Calculated properties

When Sn3GeSi2N8 (Pm) (+1% biaxial strain in the (100) plane) is calculated with revPBE+D3(BJ) (remark: doubtful), the hole mass (harmonic mean over directions) is 2.132 m_e.